Computed values

When Li3Ga2 in R-3m (+3.6% shear strain between [0001] and [11-20]) is calculated with MACE-MPA-0 (machine-learned potential), the elastic strain energy is 1.623 meV per atom and the shear stress is 0.951 GPa.
We ran PBE+D3(BJ) on Zn2SSe in P-4m2 (+4.5% biaxial strain in the (001) plane) and found that its elastic strain energy is 18.94 meV per atom and its avg. in-plane stress (+ = tension) is 3.170 GPa.
When Ga2AlN3 in I-4m2 (-1% biaxial strain in the (001) plane) is calculated with PET-MAD-S 1.6 (machine-learned potential), the elastic strain energy is 1.966 meV per atom and the avg. in-plane stress (+ = tension) is -2.885 GPa.
We ran LDA on LiAlSi in F-43m (-2% biaxial strain in the (110) plane) and found that its elastic strain energy is 7.186 meV per atom and its avg. in-plane stress (+ = tension) is -3.584 GPa.
When rock-salt PbSe in Fm-3m (+4.5% uniaxial strain along [001]) is calculated with PET-OMat-S (machine-learned potential), the elastic strain energy is 16.26 meV per atom and the uniaxial tensile stress (negative in compression) is 3.561 GPa.
When tetragonal BaCu2S2 (+1% biaxial strain in the (001) plane) is calculated with PBEsol, the elastic strain energy is 1.380 meV per atom and the avg. in-plane stress (+ = tension) is 1.278 GPa.
When cubic SrF2 in Fm-3m (-2.4% biaxial strain in the (001) plane) is calculated with PBE, the elastic strain energy is 8.068 meV per atom and the avg. in-plane stress (+ = tension) is -3.238 GPa.
When antifluorite Rb2Se in Fm-3m (-0.75% biaxial strain in the (001) plane) is calculated with PET-OMat-S+D3(BJ) (machine-learned potential), the elastic strain energy is 0.403 meV per atom and the avg. in-plane stress (+ = tension) is -0.204 GPa.
When B2 TiRu in Pm-3m (+1% biaxial strain in the (001) plane, other dimensions held) is calculated with MACE-MPA-0 (machine-learned potential), the elastic strain energy is 4.866 meV per atom and the avg. in-plane stress (+ = tension) is 5.202 GPa.
When GaAlP2 in P3m1 (-2% biaxial strain in the (0001) plane) is calculated with rev-vdW-DF2, the elastic strain energy is 10.39 meV per atom and the avg. in-plane stress (+ = tension) is -4.079 GPa.
When layered LiRhO2 (+1.6% uniaxial strain along [11-20], other dimensions held) is calculated with PET-OMat-S (machine-learned potential), the elastic strain energy is 1.853 meV per atom and the uniaxial tensile stress (negative in compression) is 3.889 GPa.
When kotulskite (PdTe) (-1.2% uniaxial strain along [0001]) is calculated with PET-OMat-S (machine-learned potential), the elastic strain energy is 0.849 meV per atom and the uniaxial tensile stress (negative in compression) is -1.092 GPa.
When AlBN2 in P-4m2 (+3% biaxial strain in the (001) plane) is calculated with LDA, the elastic strain energy is 21.58 meV per atom and the avg. in-plane stress (+ = tension) is 13.89 GPa.
When MgZnO2 in P4/mmm (+1.6% biaxial strain in the (110) plane) is calculated with WC, the elastic strain energy is 3.962 meV per atom and the avg. in-plane stress (+ = tension) is 3.988 GPa.
When AlBP2 in R3m (-1.5% biaxial strain in the (11-20) plane) is calculated with MACE-MPA-0 (machine-learned potential), the elastic strain energy is 3.868 meV per atom and the avg. in-plane stress (+ = tension) is -2.561 GPa.
When cubic BAs in F-43m (+2.4% uniaxial strain along [001]) is calculated with LDA, the elastic strain energy is 6.072 meV per atom and the uniaxial tensile stress (negative in compression) is 6.151 GPa.
When B2NP in P3m1 (+1.6% uniaxial strain along [1-100]) is calculated with GFN1-xTB (tight binding), the elastic strain energy is 2.759 meV per atom and the uniaxial tensile stress (negative in compression) is 5.955 GPa.
We ran WC on LiF in Fm-3m (-1% biaxial strain in the (111) plane) and found that its elastic strain energy is 0.751 meV per atom and its avg. in-plane stress (+ = tension) is -1.766 GPa.
When BN in Fmm2 (-3% biaxial strain in the (010) plane) is calculated with LDA, the elastic strain energy is 61.22 meV per atom and the avg. in-plane stress (+ = tension) is -39.43 GPa.
We ran PET-OMat-S (machine-learned potential) on CaF2 in Fm-3m (-0.5% biaxial strain in the (001) plane) and found that its elastic strain energy is 0.385 meV per atom and its avg. in-plane stress (+ = tension) is -0.889 GPa.
We ran PBEsol+D3(BJ) on BeCdSSe in P3m1 (-1.2% biaxial strain in the (0001) plane) and found that its elastic strain energy is 2.239 meV per atom and its avg. in-plane stress (+ = tension) is -1.404 GPa.
When face-centered cubic Pd (+2.4% uniaxial strain along [001], other dimensions held) is calculated with PET-OMat-S (machine-learned potential), the elastic strain energy is 4.698 meV per atom and the uniaxial tensile stress (negative in compression) is 3.961 GPa.
We ran PET-OMat-S+D3(BJ) (machine-learned potential) on brucite MgH2O2 in P-3m1 (-1% uniaxial strain along [11-20]) and found that its elastic strain energy is 0.412 meV per atom and its uniaxial tensile stress (negative in compression) is -1.628 GPa.
When B3 AlP (+1.2% shear strain between [110] and [001]) is calculated with MACE-MPA-0 (machine-learned potential), the elastic strain energy is 0.586 meV per atom and the shear stress is 0.757 GPa.